CuAu-ordered Al₀.₅Ga₀.₅N [P4̄m2], neutral nitrogen-site vacancy, 32-atom cell
functional: DFT (PBEsol)
mean outward displacement of first-shell atoms from the defect site: -0.044 angstrom
maximum host-atom displacement Δr_max: 0.101 angstrom